Formula & Space group & Case & Method & Result \\
\hline
NbMo$_{2}$S$_{3}$Se$_{3}$ & P3m1 & +0.75% biaxial strain in the (0001) plane & TPSS & electronic density of states near the Fermi level (within about 0.2 eV) 0.288 states/eV per atom \\
TiN & - & -1% biaxial strain in the (110) plane & DFT (PBE) & electronic density of states near the Fermi level (within about 0.2 eV) 0.418 states/eV per atom; ⟨v$_{F}$⟩ 7.080 10⁵ m/s; energy difference ΔE with respect to the unstrained lattice 3.387 meV atom⁻¹; average in-plane stress (σ$_{xx}$ + σ$_{yy}$)/2 (tensile > 0) -5.911 GPa \\